Computed values

trigonal Cd₃S₂Se in P3m1, trigonal
functional: MACE-MPA-0+D3(BJ) (machine-learned potential)
lowest ω_opt(Γ) (< 0 if imaginary): 25.77 cm-1